First-principles data

Task: estimate the binary-encounter-Bethe (BEB) theory on G0W0 levels//ωB97X-D3(BJ) result for gaseous Ta(OMe)3 (name: trimethoxotantalum) (remark: not checked against measurements).
Answer: total electron-impact ionization cross section at 50 eV 20.2 Å², total electron-impact ionization cross section at 70 eV 21.2 Å², total electron-impact ionization cross section at 100 eV 20.7 Å², total electron-impact ionization cross section at 200 eV 16.6 Å², total electron-impact ionization cross section at 500 eV 9.83 Å² and total electron-impact ionization cross section at 1000 eV 5.99 Å²

Q: What does LAK on r2SCAN geometries give for an O atom (bonded to 3 Ga; 3.08 Å from the defect) at interstitial H (charge -1; as H on metal; nearest metals Ga at 1.5 Å, Ga at 2.4 Å, Ga at 2.6 Å, Ga at 3.0 Å and Ga at 3.1 Å) in amorphous Ga-Zn oxide (Ga:Zn = 5:1) (remark: such values missed their lab check; a learned potential made the glass; usually not the lowest form at this charge)?
A: The quadrupole coupling C_Q of ¹⁷O is 5.05 MHz.